Simulation summary

rev-vdW-DF2 predicts that the surface reaction (CH3)2NNH2_ads → CH3N(CH2)NH2_ads + H_ads on single-crystal Ru(0001) has a TS C···H distance (bond cleavage) of 1.45 Å, a rigid-slab imaginary frequency at the first-order saddle point, given as a positive number of 942 cm⁻¹, a net Bader charge on the adsorbate in the activated complex of 0.02 e and a ΔE_ZPE‡ for the forward reaction of -0.16 eV.